Computed values

At the r²SCAN level, an O atom (bonded to 2 In, 1 Ga and 1 Zn; 3.33 Å from the defect) at interstitial H (charge -1; as H on metal; nearest metals Ga at 1.7 Å, Zn at 1.7 Å, Zn at 2.8 Å, Ga at 3.1 Å and Zn at 3.2 Å) in amorphous InGaZnO4 (a-InGaZnO4) (remark: such values missed their lab check; a learned potential made the glass; usually not the lowest form at this charge) shows a quadrupole coupling C_Q of ¹⁷O of 2.32 MHz and a field-gradient asymmetry η of 0.23.